Computed values

V_N near the interface of coherently strained Al0.25Ga0.75N on GaN(0001) (0.9 Å into the GaN from interface 2, the N face, (000-1), of GaN against Al0.25Ga0.75N, total charge +2, reaction: H in the N vacancy → the vacancy + H on a nearby anion) was studied in DFT (r2SCAN) (remark: one path at one site in one model; not checked against measurements), where its forward barrier height equals 2.21 eV, its E_TS − E_FS equals 0.76 eV and its energy change of the reaction (products minus reactants) equals 1.45 eV.

Within HISS, an O vacancy near the interface of SiO2 on the polar faces of GaN (6.1 Å into the amorphous SiO2 from interface 1, the Ga face, (0001), of GaN against SiO2, total charge +1, reaction: Si-H-Si → Si-Si + H on a nearby anion) (remark: one path at one site in one model; more than one step, with one saddle converged; not checked against measurements) is found to have a forward barrier height of 2.24 eV.

a dangling bond of N3≡Ga• type near the SiO2 interface with both polar faces of Al0.25Ga0.75N (0.6 Å into the Al0.25Ga0.75N from interface 1, the metal face, (0001), of Al0.25Ga0.75N against SiO2, total charge 0, reaction: among the atoms of Ga-H + H2O, a step that breaks Ga-H and O-H and forms Ga-O and H-H) was studied in r2SCAN+rVV10 (remark: one path at one site in one model; a more direct path may be much lower; not checked against measurements), where its forward barrier height equals 1.03 eV and its E_TS − E_FS equals 0.06 eV.

a normal Al–O bond near the Al2O3/Ge interface on the (001) face (0.9 Å into the amorphous Al2O3 from interface 1, the upper (001) face of Ge against Al2O3, total charge 0, reaction: Al-O + H2O → Al-OH + H-O) was studied in hybrid DFT (HSE06) (remark: one path at one site in one model; an end point may not be fully relaxed; more than one step, with one saddle converged; the path dips below its start; not checked against measurements), where its forward barrier height equals 0.46 eV.

Within hybrid DFT (HSE06), a near-interface O vacancy in interface model 3 of SiO2 on Si(001) (5.7 Å into the amorphous SiO2 from interface 1, total charge 0, reaction: Si-Si + NH3 → Si-NH2 + H-Si) (remark: one path at one site in one model; an end point may not be fully relaxed; may include a change elsewhere in the stack; not checked against measurements) is found to have a forward barrier height of 0.96 eV, an E_TS − E_FS of 2.20 eV and an energy change of the reaction (products minus reactants) of -1.24 eV.

missing O atom near the interface of a HfSiO4 film on Si(001) (0.4 Å into the amorphous HfSiO4 from interface 1, the upper (001) face of Si against HfSiO4, total charge +2, reaction: H in the O vacancy + H on a nearby anion → the vacancy + H2) was studied in hybrid DFT (HSE06) (remark: one path at one site in one model; the reactants have a lower arrangement; not checked against measurements), where its forward barrier height equals 0.99 eV and its energy change of the reaction (products minus reactants) equals 0.34 eV.

a regular Si-N bond near the interface of Si4O5N2 on Si(001) (0.9 Å into the Si from interface 1, total charge 0, reaction: Si-N + H2 → Si-H + H-N) was studied in r2SCAN+rVV10 (remark: one path at one site in one model; not checked against measurements), where its forward barrier height equals 1.44 eV, its E_TS − E_FS equals 2.16 eV and its energy change of the reaction (products minus reactants) equals -0.71 eV.

Within HISS, a Si dangling bond (backed by two Si and one Ge, a model of the Pb1 centre) near the interface of SiO2 on Si0.5Ge0.5(001) strained to Si (1.0 Å into the Si0.5Ge0.5 from interface 1, total charge 0, reaction: Si• + NH3 → Si-NH2 + H) (remark: one path at one site in one model; the bonds that change differ from those named; the released atom ends up bonded, not free; not checked against measurements) is found to have a forward barrier height of 1.87 eV.

Within r2SCAN+rVV10, the oxygen monovacancy in the near-interface region of nitrogen-incorporated SiO2 on the 4H-SiC polar faces (0.6 Å into the amorphous SiO2 from interface 2, the C face, (000-1), of 4H-SiC against nitrided SiO2, total charge 0, reaction: Si-C + H2O → Si-OH + H-C) (remark: one path at one site in one model; an end point may not be fully relaxed; may include a change elsewhere in the stack; the path dips below its start; not checked against measurements) is found to have a forward barrier height of 0.79 eV and an energy change of the reaction (products minus reactants) of -1.16 eV.

Within RPBE, an ordinary Ge-Ge bond near the interface between GeO2 and Ge(001) (model 2) (0.0 Å into the Ge from interface 1, total charge 0, reaction: Ge-Ge + HF → Ge-F + H-Ge) (remark: one path at one site in one model; may include a change elsewhere in the stack; not checked against measurements) is found to have a forward barrier height of 1.76 eV.

Within DFT (r2SCAN), an As dangling bond (back-bonded to two Ga and one Al) near the Al2O3/As-terminated GaAs(001) interface (1.0 Å into the GaAs from interface 2, the lower As-terminated (001) face of GaAs against Al2O3, total charge -1, reaction: As-H + H in a bond of the channel → bare As + H2) (remark: one path at one site in one model; a route with other bond changes is lower; the bonds that change differ from those named; not checked against measurements) is found to have a forward barrier height of 1.00 eV and an E_TS − E_FS of 1.09 eV.

Within RPBE, a regular Zn-O bond near the interface of amorphous Al2O3 on ZnO(11-20) (0.1 Å into the ZnO from interface 1, total charge 0, reaction: Zn-O + H2 → Zn-H + H-O) (remark: one path at one site in one model; the reactants have a lower arrangement; not checked against measurements) is found to have a forward barrier height of 0.24 eV and an energy change of the reaction (products minus reactants) of -0.20 eV.

Within r2SCAN+rVV10, a Si dangling bond (backed by three Si) near the interface of HfO2 on Si(001) (0.7 Å into the Si from interface 2, the lower (001) face of Si against HfO2, total charge 0, reaction: Si• + HF → Si-F + H) (remark: one path at one site in one model; the released atom ends up bonded, not free; more than one step, with one saddle converged; the reactants have a lower arrangement; a carrier stays in the bands, so the reacting atoms have another charge; not checked against measurements) is found to have a forward barrier height of 0.15 eV.

an O vacancy near the interface of amorphous HfO2 on monolayer WSe2 (1.5 Å into the amorphous HfO2 from interface 2, total charge +1, reaction: H in the O vacancy → the vacancy + H on a nearby anion) was studied in HISS (remark: one path at one site in one model; may include a change elsewhere in the stack; not checked against measurements), where its forward barrier height equals 2.45 eV, its E_TS − E_FS equals 0.64 eV and its energy change of the reaction (products minus reactants) equals 1.81 eV.

Within HISS, a Si dangling bond (backed by three Si, a centre of the Pb family) near the interface of SiO2/Si0.75Ge0.25(110) strained to Si (0.7 Å into the Si0.75Ge0.25 from interface 2, total charge 0, reaction: Si-H + HF → Si-F + H2) (remark: one path at one site in one model; an end point may not be fully relaxed; the path dips below its start; not checked against measurements) is found to have a forward barrier height of 1.55 eV.